Calculated properties

| formula | symmetry | functional | result |
|---|---|---|---|
| Ba<sub>2</sub>ScGeS<sub>5</sub> | No. 36 | r2SCAN+rVV10 | E<sub>f</sub> -1.84 eV/atom |
| KLiY2Cl8 | P2/m | r2SCAN+rVV10 | mean atomic volume 27.4 Å^3/atom |
| Sr<sub>6</sub>Bi<sub>3</sub>As | No. 14 | r2SCAN+rVV10 | mean atomic volume 40.5 Å^3/atom |
| Y<sub>2</sub>HfP<sub>3</sub> | No. 139 | DFT-r2SCAN | DOS at E<sub>F</sub> 0.24 per eV per atom |